an O vacancy near the interface of amorphous Al2O3 on monolayer WSe2, 2.1 Å into the amorphous Al2O3 from interface 1, at a site bonded to 3 Al, Fermi level at the VBM of monolayer WSe2, against O2 molecules by HISS (remark: one site in one model; not converged with the cell's size; a lower structure may be missing; not checked against measurements) -> formation energy (q = +2) 2.43 eV
PH adsorbed on Al-terminated Ni2Al3(10-11) by r2SCAN+rVV10//rev-vdW-DF2 (remark: the same calculation in rev-vdW-DF2 missed its lab check) -> formation energy w.r.t. PH3(g) + H2(g) -1.56 eV